Crystal & Space group & System & Theory & Remark & Result & observed \\
\hline
Cl4 I3 Nb3 Se1 & P3m1, no. 156 & (0001) surface & band alignment in G0W0 (on r2SCAN's bands) & - & ionization energy (G0W0) 6.25 eV; electron affinity χ of the lowest-energy surface from G_0W_0 4.66 eV & - \\
Li2 O6 Sn1 Te1 & Pnn2, no. 34 & (010) surface & G0W0@r2SCAN, with the vacuum from r2SCAN & - & ionization energy (G0W0) 9.60 eV; G0W0 electron affinity 4.55 eV & - \\
Bi3 In1 O16 Ta4 & P1, no. 1 & (001) surface & band alignment in G0W0 (on r2SCAN's bands) & from the mean of two faces 0.4 eV apart & ionization energy (G0W0) 6.87 eV; G0W0 electron affinity 2.40 eV; E_v(CdTe) − E_v (G0W0, lowest-energy facet) 0.58 eV; limiting band-offset barrier for carriers from CdTe (G₀W₀) 0.58 eV; conduction-band discontinuity ΔE_C with respect to CdTe (one-shot GW, lowest-energy surface) 2.09 eV & - \\
tetradymite (Bi2Te2S) & R-3m & (0001) surface & band alignment in G0W0 (on r2SCAN's bands) & - & ionization energy (G0W0) 5.65 eV; electron affinity χ of the lowest-energy surface from G_0W_0 4.92 eV & - \\
perovskite barium stannate & - & (100) surface, against: InP & G0W0@r2SCAN, with the vacuum from r2SCAN & from the mean of two faces 2.0 eV apart & ionization energy (G0W0) 6.22 eV; G0W0 electron affinity 3.25 eV & BaSnO3 (Pm-3m): ionisation energy 7.01 eV, electron affinity 3.91 eV \\
Ca1 Pb1 Sr1 & Pnma, no. 62 & (100) surface & band alignment in G0W0 (on r2SCAN's bands) & about 0.8 eV more on a face of like energy & ionization energy (G0W0) 2.73 eV; G0W0 electron affinity 2.00 eV; hole barrier height from Si (G0W0, most stable facet) -3.21 eV; quasiparticle barrier height min(Φ_e, Φ_h) from Si at the G_0W_0 level -3.21 eV & - \\
calcium-ferrite-type CaGa2O4 & - & (001) surface, atoms: as cut & band alignment in G0W0 (on r2SCAN's bands) & - & ionization energy (G0W0) 9.65 eV; G0W0 electron affinity 3.86 eV & - \\
Bi2 O10 Se3 & C2/c, no. 15 & (110) surface & band alignment in G0W0 (on r2SCAN's bands) & - & ionization energy (G0W0) 8.50 eV; G0W0 electron affinity 2.78 eV & - \\
Bi2 Br1 O4 Tb1 & P4/mmm, no. 123 & (100) surface & band alignment in G0W0 (on r2SCAN's bands) & 4f levels left out & ionization energy (G0W0) 6.26 eV; G0W0 electron affinity 3.59 eV & - \\
Ba2S3 & I41md & (100) surface & band alignment in G0W0 (on r2SCAN's bands) & - & ionization energy (G0W0) 5.14 eV; electron affinity χ of the lowest-energy surface from G_0W_0 1.77 eV & - \\
Bi1 Cs1 Hg1 Te3 & Cmcm, no. 63 & (010) surface & band alignment in G0W0 (on r2SCAN's bands) & about 1.6 eV more on a face of like energy & ionization energy (G0W0) 3.79 eV; G0W0 electron affinity 2.57 eV; E(O2/H2O) − E_VBM (G0W0, pH 7) -1.47 eV & - \\
Be1 Te4 Zn3 & P-43m, no. 215 & (110) surface & band alignment in G0W0 (on r2SCAN's bands) & - & ionization energy (G0W0) 6.30 eV; G0W0 electron affinity 3.14 eV & - \\